DFT results

a-InGaZnO$_{4}$ (cooled at 270 K/ps) with interstitial F, Fermi level at the conduction band minimum, against ½F2 by r2SCAN meta-GGA (remark: a learned potential made the glass; not checked against measurements) -> SD of E$_{form}$ over sites (charge state -1) 0.28 eV
O-vacancy defect in an a-In-Hf-O film composition of In:Hf = 5:1 (atomic), Fermi level at the conduction band minimum, against ½O2 by HSE06 hybrid DFT (remark: a learned potential made the glass; not checked against measurements; some of its traps are shallow in r2SCAN, and may ionise in a larger cell) -> SD of E$_{form}$ over sites (charge state 0) 0.48 eV
one H sitting in an O vacancy of amorphous In-Si oxide having In:Si = 14:1, Fermi level at the conduction band minimum, against ½O2 and ½H2 by HSE06 (relaxed in HSE06) (remark: a learned potential made the glass; not checked against measurements; some of its traps are shallow in r2SCAN, and may ionise in a larger cell; at some sites another trap is over 1 eV lower) -> SD of E$_{form}$ over sites (charge state -1) 1.07 eV
a-In-Ga-O (In:Ga = 1:5) containing an O_i defect, Fermi level at the conduction band minimum, against ½O2 by HSE06 hybrid DFT (remark: a learned potential made the glass; not checked against measurements, and a related check on crystals missed) -> SD of E$_{form}$ over sites (charge state -2) 0.36 eV
H_i in a-Ga-Sn-Zn-O (Ga:Sn:Zn = 1:2:4), Fermi level at the conduction band minimum, against ½H2 by HISS (remark: a learned potential made the glass; not checked against measurements) -> SD of E$_{form}$ over sites (charge state +1) 0.23 eV, SD of E$_{form}$ over sites (charge state -1) 0.43 eV, standard deviation of the formation energy over sites in charge state -1 (only hydride configurations counted for charge -1) 0.38 eV
F_O defect in a-In-Ga-Zn-O with a cation ratio of In:Ga:Zn = 10:1:1, Fermi level at the conduction band minimum, against ½F2 and ½O2 by DD-PBE0 (remark: a learned potential made the glass; not checked against measurements; some sites trap no further electrons) -> SD of E$_{form}$ over sites (charge state +1) 0.31 eV